DFT results

| compound | space group | system | functional | result |
|---|---|---|---|---|
| CuTiS2 | R3m | - | r²SCAN | energy of formation -1.12 eV per atom |
| TlY2BiO7 | C2 | - | r²SCAN | volume 14.1 Å³ per atom |
| CaHf15O31 | P1 | - | HSE | calculated band gap with spin-orbit coupling 5.32 eV |
| KO4Te2Ti5 | P4/mmm | - | r²SCAN | energy of formation -2.20 eV per atom |
| As2Li2MgNi(101) slab | I-42d | - | RPBE | adsorption energy of H by RPBE -0.03 eV |
| FeAu | P4/nmm | (001) surface | r²SCAN | work function 4.77 eV |
| BCd2O5Tl | P2/m | - | r²SCAN | energy of formation -1.52 eV per atom |
| F12PdV2 | P-1 | - | r2SCAN+U+rVV10 | largest atomic moment 1.39 μB; magnetisation 0.00 T; lead of parallel spins over the best other order -1 meV per magnetic atom |
| PbPd2Tb2 | P4/mbm | - | r²SCAN | shear modulus 30 GPa; Young's modulus 81 GPa |
| CsBiO3 | P63/mmc | - | r²SCAN | net moment 0.00 μB per atom |
| HfV10O27 | P1 | - | HSE | calculated band gap 3.12 eV |
| Pt8Ru8Sc15Si | F-43m | - | r²SCAN | density 9.64 g/cm³; energy above competing phases 54 meV/atom; cohesive energy 6.02 eV/atom; states at Fermi level 0.30 per eV per atom |